{"compound": "β-Ga2O3", "space_group": "C2/m, monoclinic", "system": "complex formed by Fe substituting for Ga and Al substituting for Ga", "method": "HSE06 hybrid DFT", "pair binding energy (Fermi level at the host's own trapped hole's level, positive if bound) [eV]": 0.01, "pair binding energy (EF = Ev + Eg/2, positive if bound) [eV]": 0.02, "pair binding energy (n-type limit, EF = Ec, positive if bound) [eV]": 0.04, "pair binding energy (neutral defects, positive if bound) [eV]": 0.02}
{"compound": "monoclinic Sn3Zn3Cu6Se4S8", "space_group": "Cm, monoclinic", "system": "(010) slab, terminated by Cu2S2 (out of Cu6S6), with Zn3Sn3Se4S2 beneath, from the bulk band edges", "method": "HSE06 hybrid DFT", "ionization potential [eV]": 5.7}
{"compound": "orthorhombic TeO3", "space_group": "Pnna, orthorhombic", "system": "(100) slab, terminated by 2 O, with O beneath, from the bulk band edges", "method": "r2SCAN meta-GGA", "ionization potential [eV]": 10.2}
{"compound": "rhombohedral CaTlSeBr", "space_group": "R3m, rhombohedral", "method": "r²SCAN+rVV10", "computed 1L band gap [eV]": 3.03, "computed minimum direct band gap of the monolayer [eV]": 3.30}